RPBE on rescaled PBEsol geometries run on Co (#194), [1-100]-oriented open step edge on the (0001) face, unreconstructed, one layer high (remark: not checked against measurements; not resolved from the numerical error) finished: inverse-square step repulsion constant A (A/w² contribution to the step energy per length at separation w) = 30 meV Å